ωB97X-D3(BJ) gives the gas-phase protolysis TaCp(CO)4 + HBr → TaBr(CO)4 + CpH a R_Ta–C (reacting bond in reactant 1) of 2.39 Å, a Ta-C Mayer BO (reacting bond, reactant 1) of 1.89, a Ta Hirshfeld charge (first reactant) of 0.17 e, a length of the reacting H–Br bond in the second reactant of 1.42 Å and a MBO(H–Br) for the reacting bond in the second reactant of 0.99.
ωB97X-D3(BJ) predicts that the gas-phase ligand exchange TaH3Cp2 + Al(CH3)3 → TaH2(CH3)Cp2 + AlH(CH3)2 has an interatomic distance R(Ta-C) of the newly created bond in the first product of 2.28 Å, a MBO of the newly formed Ta–C bond in product 1 of 1.01, a Hirshfeld charge of Ta in the first product of 0.33 e, an Al-H distance (new bond, second product) of 1.59 Å, a Mayer's bond order for the new aluminum-hydrogen bond in the second-listed product of 0.94 and a charge on the aluminum centre in the second product by Hirshfeld partitioning of 0.55 e.